Computed values

Y₃Pd₂Si₃ (space group Cmcm) was studied in r2SCAN + SOC (remark: The undoped crystal's own electrons and holes change the coefficient by 10 μV/K or more up to 10²¹ per cm³ at 300 K, up to 10²¹ at 600 K and up to 10²¹ at 900 K, and the second set's often at heavier doping and lower temperature too. Those values hang on the overlap, and on giving electrons and holes the same relaxation time. HSE06 gives these bands no gap), where its intrinsic carrier concentration ni at room temperature equals 3.5e+21 cm^-3, its intrinsic carrier concentration ni at T = 600 K equals 3.5e+21 cm^-3 and its intrinsic carrier concentration ni at T = 900 K equals 3.5e+21 cm^-3.
Within r2SCAN + SOC, electrons in ZnIn2SnP4 (space group I-42m) is found to have a (S²σ/τ)_max at room temperature subject to abs(S) ≥ 100 μV/K of 1.2 ×10¹⁰ W/(m K² s) and a (S²σ/τ)_max at T = 600 K subject to abs(S) ≥ 100 μV/K of 12 ×10¹⁰ W/(m K² s).
Within r2SCAN and r2SCAN+U, BaNiTeO₆ (space group P312) (remark: signs depend on the cell's orientation) is found to have a r41 Pockels coefficient of -0.77 pm/V and a r22 Pockels coefficient of -0.74 pm/V.
Ruddlesden–Popper BaLa₂In₂O₇ was studied in DFT-r2SCAN (remark: without LO-TO splitting), where its highest Γ-point phonon frequency equals 673 1/cm.